Calculated properties

* ScRhTe(100) (F-43m, cubic), terminated by half a plane of Rh over ScTe: DFT-r2SCAN surface energy 1.2 J/m²
* NdRh3C(111) (Pm-3m, cubic), terminated by half a plane of C over NdRh3: DFT-r2SCAN surface energy 1.6 J/m²
* LaPdAs (P63/mmc), (10-10) surface, ending in PdAs over 2 La: DFT-r2SCAN surface energy 1.3 J/m²
* InAl11O17 (P63/mmc), (0001) surface, ending in half a plane of InO over Al: DFT-r2SCAN surface energy 1.1 J/m²
* potassium tetrabromoplatinate (K2PtBr4) (P4/mmm, tetragonal), (100) surface, terminated by half a plane of K over 2 Br: r2SCAN+rVV10 surface energy 0.2 J/m²
* UCu2Ge2(103) (I4/mmm, tetragonal), terminated by Cu over Ge: DFT-r2SCAN surface energy 1.1 J/m²
* epsilon-Cu3Sn (Cmcm), (010) surface, ending in Sn over Cu, 2 Cu, 2 Cu, Cu, Sn, Sn, Cu, 2 Cu, 2 Cu and Cu: DFT-r2SCAN surface energy 0.9 J/m²
* K2GeF6 (P-3m1), (10-10) surface, ending in K over F: DFT-r2SCAN surface energy 0.3 J/m²
* AgAlSeS(010) (Cc, monoclinic), terminated by S over Al: DFT-r2SCAN surface energy 0.5 J/m²
* Sr2CoO4 (I4/mmm), (001) surface, ending in O over Sr: DFT-r2SCAN surface energy 0.6 J/m²
* InNbS2 (P-6m2), (0001) surface, ending in half a plane of In over S: DFT-r2SCAN surface energy 0.2 J/m²
* rocksalt scandium arsenide(111) (Fm-3m, cubic), terminated by half a plane of As over Sc: DFT-r2SCAN surface energy 1.9 J/m²